First-principles data

rutile TiO2 with 1 Ti replaced by Y and 1 O by Cl in a supercell of 16 formula units, lowest in energy of the arrangements tried, relaxed to σij = 0, Cm space group, indexed on the ideal rutile cell with a ≤ b by PBEsol on r2SCAN+rVV10 geometries (remark: not checked against measurements; the rutile cell can't hold a distortion that may lower it) → mean Z*aa(Ti) 5.61 e, average Born effective charge of Ti along the b axis 5.61 e, average Born effective charge of Ti along the c axis 7.04 e, mean Z*aa(Y) 4.16 e, average Born effective charge of Y along the b axis 4.16 e, average Born effective charge of Y along the c axis 5.15 e